| crystal | space group | system | functional | result |
|---|---|---|---|---|
| Ga$_2$NP | Pmc2$_1$ | - | HSE06 hybrid DFT | theoretical E$_g$^dir 1.121 eV |
| Sc$_3$S$_2$ | R$\bar{3}$m | +2.25% shear strain between [11-20] and [0001] | HSE12 | density of states N(E) averaged over approximately E$_F$ ± 0.2 eV 0.476 states/eV per atom; energy relative to the unstrained structure 1.942 meV/atom; τ 1.416 GPa |